First-principles data

crystal	case	method	remark	mean cation–anion bond length in cation layer 7 (numbered from the positively polarized face) [Å]	mean cation–anion bond length in cation layer 8 (numbered from the positively polarized face) [Å]
polar o-phase (Pca21) Hf0.5Zr0.5O2 (011) film with 8 layers of metal ions and vacuum on both sides	polar axis c, Hf and Zr in alternate planes, in-plane lattice relaxed, with areas as cut, with 1 × (OH⁻ added on the positive face and H⁺ added on the negative face) per 37 Å² cell	r²SCAN+rVV10	not checked against measurements	2.141	2.082
polar o-phase (Pca21) HfO2 (011) film with 8 layers of metal ions and vacuum on both sides	polarization along c, 1 NH2⁻ adsorbed on the positive surface and 1 H⁺ on the negative surface per 37 Å² cell	r²SCAN+rVV10	not checked against measurements	2.137	2.080
polar o-phase (Pca21) ZrO2 (101) film with 8 layers of metal ions and vacuum on both sides	polarization along c, 2 OH⁻ adsorbed on the positive surface and 2 H⁺ on the negative surface per 37 Å² cell	r²SCAN+rVV10	not checked against measurements; it may have no barrier to the lower form; only metastable	2.134	2.087